Calculated properties

Calculations on C diffusion along the coincidence interface of Cu(111) with Al-terminated α-Al2O3(0001) (matched at 13:4 surface cells, rotated by 13.9°, Al2O3 strained by -4.2% and -4.2%) with RPBE (remark: the same calculation in r2SCAN missed its lab check; an idealized interface; the cell's two interfaces act on each other across the thin layer) yield an interstitial C migration energy along [-101] of 0.75 eV and an interstitial C migration energy along [1-21] of 0.75 eV.